Computed values

wurtzite AlAs (P63mc, no. 186), V_Al[0] center, 72-atom simulation cell, Al-rich chemical potentials | DFT (r2SCAN) | energy of formation: 4.50 eV
nevskite (BiSe) (P-3m1), neutral Bi vacancy (site 3 of 3), 36-atom cell, Se-rich | PBE+D3(BJ) | energy of formation: 1.68 eV